First-principles data

an a-InGaZnO4 model prepared by cooling at 270 K/ps (defect-free, quenched sample 8) was studied in HSE06 ΔSCF on r²SCAN geometries (remark: such values missed their lab check; a learned potential made the glass), where its change in the mean binding-energy difference O 1s less In 3d (relative to crystalline In2O3) equals -0.03 eV, its change in the mean binding-energy difference O 1s less Ga 2p (relative to crystalline β-Ga2O3) equals -0.42 eV and its change in the mean binding-energy difference O 1s less Zn 2p (relative to crystalline ZnO) equals -0.57 eV.